Simulation summary

crystal; system; theory; calculated smallest direct gap [eV]
Sr2ScSbO6; (010)-oriented film, thickness: approx. 11 Å; DFT-HSE06; 3.749